Computed values

- elpasolite dipotassium sodium aluminum hexafluoride: DFT-r2SCAN average Bader volume of K 18.0 Å^3, average Bader volume of Na 7.4 Å^3, average Bader volume of Al 3.0 Å^3, average Bader volume of F 14.3 Å^3